Compound; System; Theory; Remark; Harm. freq. [cm⁻¹]
(101) surface of α-cristobalite SiO₂ with 4.9 Q³ silanols/nm²; "band of the O-H stretch of OH bonded to Hf (the higher in wavenumber of 2 such; one mode per cell) at the reacting site after the step Hf-O-H* + SiH(NMe2)3 → Hf-O-SiH(NMe2)2* + HNMe2 (earlier: HfCl4 binds at O-H and loses Cl as HCl, then H2O replaces the grafted group's Cl with OH, releasing HCl (three times)), 1.6 nm² supercell"; PBEsol; "such values missed their lab check in r2SCAN+rVV10; the product may have lower forms"; 3787